DFT results

* HfSe3 (hafnium triselenide) [No. 11], Rh replacing Hf, 1/8 substitution: r2SCAN (remark: doubtful: it includes the strain energy of another functional's geometry) substitution energy E_sub 4.96 eV